Ca2ScTaO6 in P21/c, #14, electron transport | HSE06 + spin-orbit coupling | thermoelectric power at 600 K and a carrier density of 1e+18 cm⁻³: -641 μV K⁻¹ | thermoelectric power at 600 K and a carrier density of 1e+19 cm⁻³: -445 μV K⁻¹ | thermoelectric power at 600 K and a carrier density of 1e+20 cm⁻³: -266 μV K⁻¹ | thermoelectric power at 600 K and a carrier density of 1e+21 cm⁻³: -137 μV K⁻¹